Crystal	Symmetry	System	Method	Result
SrMg2Sn4	P-1, No. 2	Ga substitutional on Sn (Ga_Sn) (site 4 of 4), 1/16 substitution	DFT (r2SCAN)	cell length a 6.533 Å; b 6.747 Å; lattice constant c 9.206 Å; average of the 12 shortest interatomic distances from the doping site 3.290 Å; per-atom volume change ΔV/V0 -1.418 %
Sc4Bi2O	I4/mmm, No. 139	-	hybrid DFT (HSE06)	N(E) within ~0.2 eV of EF 0.533 states/eV per atom
InAl4P4As	Imm2, No. 44	(0 1 0) slab, 7.9-Å-thick slab	DFT (r2SCAN)	E_surf 0.9 J m-2
SnPbCd8Se2Te8	Cmmm, No. 65	-	BLYP	N(E) within ~0.4 eV of EF 0.321 states/eV per atom